Rh (111), bare, MoO2Cl2 adsorbed on a full inhibitor layer of aniline (bound by aniline → C6H6N* + ½ H2; 3.0 per nm²), less one molecule per cell,, 0.99 nm² supercell by r2SCAN+rVV10 (remark: not checked against measurements; r2SCAN+rVV10's magnetism here may be an artefact) -> molecular adsorption energy (negative if bound) -2.77 eV
bare TiN(100), bis(1-dimethylamino-2-propoxo)copper adsorbed, 1.78 nm² cell by RPBE//r2SCAN+rVV10 (remark: not checked against measurements; the adsorbed molecule has a nearly broken bond) -> molecular adsorption energy (negative if bound) -1.18 eV
Ru (0001), bare, HfCl4 adsorbed on a full inhibitor layer of ethanol (bound by EtOH → C2H5O* + ½ H2; 5.7 per nm²), 1.57 nm² supercell by r2SCAN+rVV10 (remark: not checked against measurements; it binds more strongly between the inhibitors) -> molecular adsorption energy (negative if bound) -0.37 eV
W (110), bare, (cyclopentadienyl)tris(dimethylamido)zirconium adsorbed on a full inhibitor layer of butanethiol (bound by BuSH → C4H9S* + ½ H2; 6.1 per nm²), 1.48 nm² supercell by r2SCAN+rVV10 (remark: not checked against measurements) -> molecular adsorption energy (negative if bound) -0.50 eV
bare NiSi(010), in the setting Pnma, whose b is the shortest axis, MoO2Cl2 adsorbed on a full inhibitor layer of butanethiol (bound by BuSH → C4H9S* + H*; 4.4 per nm²), less one molecule per cell,, 1.13 nm² cell by r2SCAN+rVV10 (remark: not checked against measurements; it binds more strongly between the inhibitors; the reference layer relaxed to a lower form; the slab has a lower form) -> molecular adsorption energy (negative if bound) -0.69 eV
bare Cu(111), H2O adsorbed on a full inhibitor layer of benzenethiol (bound by PhSH → C6H5S* + ½ H2; 5.4 per nm²), 1.48 nm² cell by r2SCAN+rVV10 (remark: this method missed its lab check on layers' densities and losses; includes a rearrangement of the surface) -> molecular adsorption energy (negative if bound) -0.05 eV
AlN(0001), with NH2 on three in four of the top Al atoms and NH3 on the rest, carrying the product of N-H* + Ru(EtCp)(NC4H4) → N-Ru(EtCp)* + pyrrole, H2 adsorbed, 1.00 nm² supercell by rev-vdW-DF2//r2SCAN+rVV10 (remark: not checked against measurements; the polar slab has an unscreened field; the precursor's own reaction is doubtful) -> molecular adsorption energy (negative if bound) -0.08 eV
hydroxylated m-HfO₂(1̄11) (2.3 terminal OH/nm², 2.3 bridging OH/nm²), HfCl4 adsorbed on a full inhibitor layer of (dimethylamino)trimethylsilane (bound by SiMe3(NMe2) + H* → SiC3H9* + C2H7N; 3.1 per nm²), 1.31 nm² supercell by optB88-vdW//r2SCAN+rVV10 (remark: not checked against measurements) -> molecular adsorption energy (negative if bound) -0.43 eV
Ir (111), bare, tetrakis(dimethylamido)hafnium adsorbed on a full inhibitor layer of (dimethylamino)trimethylsilane (bound by SiMe3(NMe2) → SiC5H14N* + ½ H2; 1.9 per nm²), less one molecule per cell,, 1.59 nm² supercell by r2SCAN+rVV10 (remark: not checked against measurements) -> molecular adsorption energy (negative if bound) -3.06 eV
Si₀.₅Ge₀.₅(100)-(2×1) with the dangling bond of each dimer atom saturated by one H, tetrakis(ethylmethylamido)hafnium adsorbed, 1.22 nm² supercell by r2SCAN+rVV10 (remark: not checked against measurements; crowded by its periodic images; one random arrangement of the alloy) -> molecular adsorption energy (negative if bound) -0.84 eV
Si(100)-(2×1), with one H on each dimer atom, carrying the product of Mo(MeCp)(CO)2(NO) → Mo(MeCp)(CO)(NO)* + CO, H2 adsorbed, 1.18 nm² supercell by r2SCAN+rVV10 (remark: not checked against measurements) -> molecular adsorption energy (negative if bound) -0.06 eV
amorphous SiO₂ with 4.1 OH/nm², bis(N,N'-diisopropylacetamidinato)manganese adsorbed, 1.45 nm² supercell by ωB97M-V//r2SCAN+rVV10 (remark: not checked against measurements; one patch of a glass that a learned potential made; the slab has a lower form) -> molecular adsorption energy (negative if bound) -1.85 eV
amorphous Al₂O₃ with 7.2 OH/nm², trimethylindium adsorbed on a full inhibitor layer of aniline (bound by aniline + OH* → C6H6N* + H2O; 4.5 per nm²), less one molecule per cell,, 1.11 nm² supercell by rev-vdW-DF2//r2SCAN+rVV10 (remark: not checked against measurements; one patch of a glass that a learned potential made; the slab has a lower form) -> molecular adsorption energy (negative if bound) -0.97 eV
hydroxylated hexagonal La2O3(0001), with 10.0 OH per nm², tricarbonyl(trimethylenemethane)ruthenium adsorbed on a full inhibitor layer of aniline (bound by aniline + OH* → C6H6N* + H2O; 3.3 per nm²), less one molecule per cell,, 1.20 nm² cell by ωB97M-V//r2SCAN+rVV10 (remark: not checked against measurements; the slab has a lower form; the surface has many forms, and lower ones may exist) -> molecular adsorption energy (negative if bound) -0.92 eV
clean TiC(100), (cyclopentadienyl)tris(dimethylamido)hafnium adsorbed, 1.21 nm² supercell by RPBE//r2SCAN+rVV10 (remark: not checked against measurements) -> molecular adsorption energy (negative if bound) 1.77 eV
bare Mo(110), AlCl3 adsorbed on a full inhibitor layer of aniline (bound by aniline → C6H6N* + ½ H2; 2.6 per nm²), 1.54 nm² cell by optB88-vdW//r2SCAN+rVV10 (remark: not checked against measurements) -> molecular adsorption energy (negative if bound) -1.78 eV
amorphous InGaZnO4 with 6.9 OH per nm², tetrakis(tert-butoxo)hafnium adsorbed, 2.33 nm² cell by rev-vdW-DF2//r2SCAN+rVV10 (remark: not checked against measurements; includes a rearrangement of the surface; one patch of a glass that a learned potential made; the adsorbed molecule has a nearly broken bond; the slab has a lower form) -> molecular adsorption energy (negative if bound) -2.28 eV
Pt (111), bare, H2 adsorbed on a full inhibitor layer of acetic acid (bound by AcOH → C2H3O2* + ½ H2; 7.2 per nm²), 1.67 nm² supercell by RPBE//r2SCAN+rVV10 (remark: r2SCAN+rVV10 missed its lab check on layers' densities and losses; a bond of the adsorbed molecule is much longer than in the gas) -> molecular adsorption energy (negative if bound) 0.54 eV
β-Si3N4(0001) with 6.0 OH and 6.0 NH per nm², carrying the product of O-H* + Mo(NMe2)4 → O-Mo(NMe2)3* + HNMe2, H2 adsorbed, 1.50 nm² supercell by r2SCAN+rVV10 (remark: not checked against measurements; a bond of the adsorbed molecule is much longer than in the gas; the precursor's own reaction is doubtful; the slab has a lower form) -> molecular adsorption energy (negative if bound) -0.06 eV
non-crystalline Ta₂O₅ (OH coverage 4.7 nm⁻²) carrying the adduct of O-H* + Ru(cymene)(chd) → O-Ru(cymene)(chd·H)*, H2 adsorbed, 1.27 nm² supercell by HSE06-D3(BJ)//r2SCAN+rVV10 (remark: not checked against measurements; one patch of a glass that a learned potential made; the slab has a lower form) -> molecular adsorption energy (negative if bound) -0.15 eV
amorphous MoO₃ surface bearing 4.1 OH groups per square nanometer, a model of the native oxide on Mo metal, tetrakis(dimethylamido)hafnium adsorbed on a full inhibitor layer of pyridine (bound by pyridine → C5H4N* + H*; 2.0 per nm²), less one molecule per cell,, 1.46 nm² supercell by optB88-vdW//r2SCAN+rVV10 (remark: not checked against measurements; one patch of a glass that a learned potential made) -> molecular adsorption energy (negative if bound) -1.52 eV
clean CoSi₂(111) terminated by a Si-Co-Si trilayer, MoCl5 adsorbed on a full inhibitor layer of (dimethylamino)trimethylsilane (bound by SiMe3(NMe2) → SiC5H14N* + H*; 2.7 per nm²), less one molecule per cell,, 1.10 nm² supercell by rev-vdW-DF2//r2SCAN+rVV10 (remark: not checked against measurements; the adsorbed precursor is ionized, so this holds only at about one per cell) -> molecular adsorption energy (negative if bound) -1.25 eV
hydroxylated monoclinic ZrO2(-111), with 4.5 bridging OH per nm², carrying the product of O-H* + Ru(cymene)(chd) → O-Ru(cymene)(chd·H)*, H2 adsorbed, 1.33 nm² supercell by HSE06-D3(BJ)//r2SCAN+rVV10 (remark: not checked against measurements) -> molecular adsorption energy (negative if bound) -0.14 eV
wurtzite CoO(0001) with 5.7 bridging OH per nm² (a model of native cobalt oxide), tetrakis(dimethylamido)hafnium adsorbed on a full inhibitor layer of bis(dimethylamino)dimethylsilane (bound by SiMe2(NMe2)2 + H* → SiC4H12N* + C2H7N; 2.8 per nm²), 1.40 nm² supercell by HSE06-D3(BJ)//r2SCAN+rVV10 (remark: not checked against measurements) -> molecular adsorption energy (negative if bound) -0.67 eV
bare WC(0001), ending in W, MoO2Cl2 adsorbed on a full inhibitor layer of aniline (bound by aniline → C6H6N* + ½ H2; 3.4 per nm²), 0.88 nm² cell by r2SCAN+rVV10 (remark: not checked against measurements; the layer has a lower form) -> molecular adsorption energy (negative if bound) -1.30 eV
dimerized Ge(100)-(2×1) surface saturated with one H atom per dimer atom, SiCl4 adsorbed, 1.28 nm² supercell by r2SCAN+rVV10 (remark: not checked against measurements) -> molecular adsorption energy (negative if bound) -0.33 eV
hydroxylated rutile SnO2(110), with 4.7 terminal OH and 4.7 bridging OH per nm², tetrakis(dimethylamido)hafnium adsorbed on a full inhibitor layer of (dimethylamino)trimethylsilane (bound by SiMe3(NMe2) + H* → SiC3H9* + C2H7N; 2.3 per nm²), 1.29 nm² cell by HSE06-D3(BJ)//r2SCAN+rVV10 (remark: not checked against measurements; sensitive to the slab's thickness) -> molecular adsorption energy (negative if bound) -0.62 eV
clean NiAl(110), methoxo(methyl)bis(methylcyclopentadienyl)hafnium adsorbed, 0.92 nm² supercell by rev-vdW-DF2//r2SCAN+rVV10 (remark: not checked against measurements) -> molecular adsorption energy (negative if bound) -1.05 eV
clean C54-TiSi₂(001) surface, (benzene)(1,3-cyclohexadiene)ruthenium adsorbed, 1.57 nm² supercell by r2SCAN+rVV10 (remark: not checked against measurements; the adsorbed molecule has a nearly broken bond; the slab has a lower form) -> molecular adsorption energy (negative if bound) -3.19 eV